Calculated properties

CH4 adsorbed on GaN(0001) with 3/4 ML F (three F per four top Ga atoms) (associative (non-dissociative) adsorption at 0.95 nm⁻²) was studied in r2SCAN+rVV10 (remark: the slab has an unscreened polarization field; a bond of the surface opens), where its substrate deformation energy E_def,sub equals 0.53 eV, its E_def(adsorbate) equals 0.16 eV, its ΔE_int of the deformed adsorbate and slab equals -0.99 eV, its non-local dispersion part of the adsorption energy equals -0.16 eV, its adsorption ΔZPE equals 0.06 eV and its highest normal-mode wavenumber of the adsorbate in the harmonic approximation equals 3196 cm^-1.